First-principles data

Q: What does DFT-PBEsol give for Ba₂Zn₂PSbO (Cm, #8)?
A: The effective mass of electrons is 0.23 m0.